SnTi$_3$C in No. 63 | r²SCAN | mean Bader basin volume (Ti) 11.4 Å³ | mean Bader basin volume (Sn) 28.7 Å³ | mean Bader basin volume (C) 14.1 Å³
Y3Rh2Al9 in Immm | r²SCAN | interband ε2 (3 eV) 15 | interband ε2 (5 eV) 9.4